[transition-state theory with Eckart tunneling on CCSD(T)//ωB97X-D3(BJ)] the gas-phase insertion Si(CH3)3(N(CH3)2) + SiHCl → CH3N(CH3)Si(CH3)2SiHClCH3 (remark: the same calculation in ωB97M-V missed its lab check on rates; may be far slower at low pressure): log10 of the bimolecular rate constant in cm³/(molecule·s) at 100 °C (high-pressure limit) = -24.4, log10 of the bimolecular rate constant in cm³/(molecule·s) at 200 °C (high-pressure limit) = -22.6, log10 of the bimolecular rate constant in cm³/(molecule·s) at 300 °C (high-pressure limit) = -21.4, log10 of the bimolecular rate constant in cm³/(molecule·s) at 400 °C (high-pressure limit) = -20.6
[transition-state theory with Eckart tunneling on ωB97M-V//ωB97X-D3(BJ)] gas-phase protolysis Ir(CH2CHCHCH2)Cp + HCOOH → Ir(CH2CHCHCH2)(HCOO) + CpH (remark: this method missed its lab check on rates): log10 of the bimolecular rate constant in cm³/(molecule·s) at 100 °C (high-pressure limit) = -34.5, log10 of the bimolecular rate constant in cm³/(molecule·s) at 200 °C (high-pressure limit) = -30.4, log10 of the bimolecular rate constant in cm³/(molecule·s) at 300 °C (high-pressure limit) = -27.6, log10 of the bimolecular rate constant in cm³/(molecule·s) at 400 °C (high-pressure limit) = -25.6
[transition-state theory with Eckart tunneling on r2SCAN-D4//ωB97X-D3(BJ)] silyl-transfer reaction SnCl₄ + Si₂Cl₆ → Sn(SiCl₃)Cl₃ + SiCl₄ in the gas phase (remark: not checked against measurements): log10 of the bimolecular rate constant in cm³/(molecule·s) at 100 °C (high-pressure limit) = -51.4, log10 of the bimolecular rate constant in cm³/(molecule·s) at 200 °C (high-pressure limit) = -43.8, log10 of the bimolecular rate constant in cm³/(molecule·s) at 300 °C (high-pressure limit) = -38.8, log10 of the bimolecular rate constant in cm³/(molecule·s) at 400 °C (high-pressure limit) = -35.2
[transition-state theory with Eckart tunneling on ωB97M-V//ωB97X-D3(BJ)] the gas-phase protolysis SnCl4 + (CH3)3CNH2 → Sn((CH3)3CNH)Cl3 + HCl (remark: this method missed its lab check on rates): log10 of the bimolecular rate constant in cm³/(molecule·s) at 100 °C (high-pressure limit) = -20.3, log10 of the bimolecular rate constant in cm³/(molecule·s) at 200 °C (high-pressure limit) = -19.2, log10 of the bimolecular rate constant in cm³/(molecule·s) at 300 °C (high-pressure limit) = -18.4, log10 of the bimolecular rate constant in cm³/(molecule·s) at 400 °C (high-pressure limit) = -17.9
[transition-state theory with Eckart tunneling on PBE0-D3(BJ)//ωB97X-D3(BJ)] gas-phase formation of CoI(CO)₃ and SiH₂ICH₂CHCH₂ from Co(CH₂CHCH₂)(CO)₃ and SiH₂I₂ via ligand exchange (remark: not checked against measurements; needs a change of spin, so may be far slower; another path, which needs no crossing of spins, may set the rate): log10 k (k in cm³ molecule⁻¹ s⁻¹, 100 °C, triplet path, high-pressure limit) = -29.1, log10 k (k in cm³ molecule⁻¹ s⁻¹, 200 °C, triplet path, high-pressure limit) = -25.9, log10 k (k in cm³ molecule⁻¹ s⁻¹, 300 °C, triplet path, high-pressure limit) = -23.8, log10 k (k in cm³ molecule⁻¹ s⁻¹, 400 °C, triplet path, high-pressure limit) = -22.3
[transition-state theory with Eckart tunneling on ωB97M-V//ωB97X-D3(BJ)] gas-phase protolysis SiH(N(CH3)2)(NH2)2 + NH3 → Si(N(CH3)2)(NH2)3 + H2 (remark: this method missed its lab check on rates): log10 of the bimolecular rate constant in cm³/(molecule·s) at 100 °C (high-pressure limit) = -34.2, log10 of the bimolecular rate constant in cm³/(molecule·s) at 200 °C (high-pressure limit) = -30.1, log10 of the bimolecular rate constant in cm³/(molecule·s) at 300 °C (high-pressure limit) = -27.4, log10 of the bimolecular rate constant in cm³/(molecule·s) at 400 °C (high-pressure limit) = -25.4